aluminium nitride, carbon in an interstitial position, charge +3, spin 1/2, about C3v symmetry, nucleus: Al with 4 N at 1.86 to 2.01 Å, 2.45 Å from the atom with the most spin, mean of 3 alike by HSE06 (remark: this charge is never the stable one; a lower, rearranged state exists; the isotropic part lacks core polarization) -> isotropic component of the aluminum-27 hyperfine interaction 21.2 MHz, axial hyperfine coupling constant b of ²⁷Al with A∥ = a + 2b -0.71 MHz
α-aluminium oxide, hafnium incorporated on the aluminum sublattice, charge 0, spin 1/2, about C3 symmetry, nucleus: Al with 6 O at 1.86 to 2.00 Å, 2.78 Å from the atom with the most spin by PBEsol on HSE06 geometries (remark: the isotropic part lacks core polarization) -> isotropic component of the aluminum-27 hyperfine interaction 2.25 MHz, axial hyperfine coupling constant b of ²⁷Al with A∥ = a + 2b 1.27 MHz